First-principles data

According to RPBE, B at the Σ3 (111)[1-10] symmetric tilt grain boundary in bcc Mo (one solute atom per 0.69 nm²) (remark: only its sign in r2SCAN was checked against measurements) has a change in ideal work of separation per segregant atom, Rice-Wang thermodynamic model, segregant at its most favourable site on either fracture surface (negative if embrittling) of 0.85 eV.
According to r²SCAN, As on the Si sublattice at the Σ5 (210)[001] symmetric tilt GB of NiSi$_{2}$ with the fluorite structure (one impurity atom per 1.30 nm²) (remark: not checked against measurements; the cut leaves faces that lie above the crystal's plain ones) has a change in ideal work of separation per segregant atom, Rice-Wang thermodynamic model, segregant at its most favourable site on either fracture surface (negative if embrittling) of -1.10 eV, a ΔW$_{sep}$ per unit area with the solute on its preferred fracture surface, at the most stable site of -0.14 J/m^2 and a fracture-surface segregation energy, lowest over the sites of both surfaces, relative to substitutional solute in bulk NiSi$_{2}$ (negative = attractive) of -1.79 eV.
According to r²SCAN, the P_Si substitutional defect at the (114) symmetric [1$\bar{1}$0]-tilt grain boundary in C11b MoSi$_{2}$ (one impurity atom per 0.81 nm²) (remark: not checked against measurements; the host has moments that may be an artifact; the fracture surfaces are metastable) has a change in ideal work of separation per segregant atom, Rice-Wang thermodynamic model, segregant at its most favourable site on either fracture surface (negative if embrittling) of -0.49 eV, a ΔW$_{sep}$ per unit area with the solute on its preferred fracture surface, at the most stable site of -0.10 J/m^2 and a fracture-surface segregation energy, lowest over the sites of both surfaces, relative to substitutional solute in bulk MoSi$_{2}$ (negative = attractive) of -0.93 eV.
At the r²SCAN level, S solute atom at the [001] symmetric tilt Σ5 (310) grain boundary in face-centred cubic Cu (one impurity atom per 0.81 nm²) (remark: only its sign was checked against measurements) shows a change in ideal work of separation per segregant atom, Rice-Wang thermodynamic model, segregant at its most favourable site on either fracture surface (negative if embrittling) of -1.69 eV and a ΔW$_{sep}$ per unit area with the solute on its preferred fracture surface, at the most stable site of -0.33 J/m^2.